{"compound": "Sc4FeGa", "system": "thin (010)-oriented layer, around 12 Å in thickness, indices relative to the ordered structure's axes, outermost Sc exchanged for Mg", "method": "GGA-PBEsol", "mean distance to the nearest neighbour [Å]": 2.612, "height between the outermost atoms [Å]": 9.860, "distance from a replaced site to the nearest atom of the rest of the film [Å]": 2.664}
{"compound": "CaMg6VO8", "space_group": "P4/mmm, No. 123", "system": "Vac_{Mg}^0 defect (site 1 of 3), periodic cell with 32 atoms", "method": "r²SCAN", "net spin moment of the cell [μB]": 4, "largest spin moment on one atom [μB]": 1.674}
{"compound": "CaPdAlSi2(100) surface", "space_group": "I-4m2, No. 119", "system": "film thickness 8.1 Å", "method": "LDA", "work function [eV]": 4.18}
{"compound": "Y3WO7", "space_group": "C2221, No. 20", "system": "N_{O} defect (site 2 of 5), 1/28 substitution", "method": "r²SCAN", "lattice constant a [Å]": 7.492, "lattice constant b [Å]": 10.42, "lattice constant c [Å]": 7.436, "mean distance from the doped site to its 2 nearest neighbours [Å]": 1.863, "change in volume per atom [%]": -0.407}
{"compound": "Ru4Rh3Ni", "space_group": "P-6m2", "system": "(11-20) surface, 4.0 Å film", "method": "r2SCAN+rVV10", "net moment [μB per atom]": 0.69}
{"compound": "Hf2GaN", "space_group": "R3m, No. 160", "system": "Ga_{Hf}^0 defect (site 1 of 2), supercell size: 28 atoms, reference: pure elements", "method": "vdW-DF2", "remark": "doubtful: it includes the strain energy of another functional's geometry", "defect formation energy [eV]": 2.55}
{"compound": "Sr2Pd2Ga(100) surface", "space_group": "Fdd2, No. 43", "system": "film thickness 7.6 Å", "method": "HSE", "work function [eV]": 2.94}
{"compound": "SrNi2Si(100) surface", "space_group": "Pmmn, No. 59", "system": "film thickness 7.9 Å", "method": "HSE", "remark": "doubtful", "density of states within about 0.2 eV of the Fermi level [states/eV per atom]": 0.297}